First-principles data

InGaZnO4 (amorphous), Zn atom (bonded to 4 O; 2.53 Å from the defect) at interstitial H (charge +1; as a hydroxyl; nearest metals Zn at 2.5 Å, In at 2.6 Å, Ga at 3.0 Å, In at 3.0 Å and In at 3.2 Å) by LAK on r²SCAN geometries (remark: such values missed their lab check; a learned potential made the glass; includes a lasting rearrangement of the glass) => quadrupole coupling C_Q of ⁶⁷Zn 27.0 MHz